Task: estimate the r2SCAN result for Pd3Nb [P63/mmc].
Answer: formation energy from the elements -0.42 eV/atom

Task: estimate the HSE06 result for Cu4Ag2Ca [I4/mmm] (remark: doubtful: it includes the strain energy of another functional's geometry).
Answer: formation energy from the elements -0.01 eV/atom

Task: estimate the HSE06 result for Be2Ge2P3Bi [C2].
Answer: formation energy from the elements -0.14 eV/atom

Task: estimate the PBEsol result for Li2CdSnTe4 [I-4].
Answer: formation energy from the elements -0.51 eV/atom

Task: estimate the MACE-MPA-0 (machine-learned potential) result for Ge6SiO8 [F-43m].
Answer: formation energy from the elements -1.64 eV/atom

Task: estimate the optB86b-vdW result for GaHg2Ca3 [P4/mmm].
Answer: formation energy from the elements -0.58 eV/atom

Q: What does r2SCAN give for Zn2Ni3Ba [P6/mmm]?
A: The formation energy from the elements is -0.11 eV/atom.

Task: estimate the PBEsol result for Sn2Si3Ge5 [R3m].
Answer: formation energy from the elements 0.08 eV/atom

Q: What does r2SCAN give for Ta4ZnC2P [P-6m2]?
A: The formation energy from the elements is -0.66 eV/atom.

Q: What does BEEF-vdW give for Ta2Nb2GeSi [P4mm]?
A: The formation energy from the elements is -0.35 eV/atom.

Task: estimate the PET-MAD-S 1.6 (machine-learned potential) result for RbKI2BrCl [P1].
Answer: formation energy from the elements -1.52 eV/atom

Task: estimate the PBEsol result for In3Co2Ni [P4/mmm].
Answer: formation energy from the elements 0.03 eV/atom